Calculated properties

DFT-PBEsol run on Ca2La2CuAgO8 (Amm2) finished: energy of formation = -2.20 eV per atom
DFT-r2SCAN run on Zn3Hg3S4Te2 (P3m1) finished: energy of formation = -0.41 eV per atom
vdW-DF3-opt2 run on Hf2S3Te (P3m1) finished: energy of formation = -1.50 eV per atom
DFT-r2SCAN run on Ru4Zn3Sn (I4/mmm) finished: energy of formation = 0.06 eV per atom
DFT-HSE06 run on TiCuPtAl (F-43m) finished: energy of formation = -0.84 eV per atom
TM run on MnPtFe6 (P-6m2) (remark: doubtful: it includes the strain energy of another functional's geometry) finished: energy of formation = 0.18 eV per atom
SCAN run on Ru2Co3Rh (Pmm2) (remark: doubtful: it includes the strain energy of another functional's geometry) finished: energy of formation = 0.07 eV per atom
DFT-PBEsol run on SbIr7 (Fm-3m) finished: energy of formation = 0.07 eV per atom
DFT-r2SCAN run on HfPt2Ni (I4/mmm) finished: energy of formation = -0.91 eV per atom
rSCAN run on CaTa7O9 (P4/mmm) (remark: doubtful: it includes the strain energy of another functional's geometry) finished: energy of formation = -2.48 eV per atom
PET-OMat-S (machine-learned potential) run on Ca3FeN3 (Cmcm) finished: energy of formation = -0.81 eV per atom
DFT (LDA) run on MgZr4Co5 (P4/mmm) (remark: doubtful) finished: energy of formation = -0.30 eV per atom
DFT-PBEsol run on Sr4Au4AsPBi2 (P3m1) finished: energy of formation = -0.79 eV per atom
DFT-HSE06 run on NiZr4N5 (I4/m) finished: energy of formation = -1.51 eV per atom
MACE-MPA-0 (machine-learned potential) run on VAu6Zn (P4/mmm) finished: energy of formation = -0.01 eV per atom
DFT-HSE06 run on MgHf3Pt2 (P4/mmm) (remark: doubtful: it includes the strain energy of another functional's geometry) finished: energy of formation = -0.66 eV per atom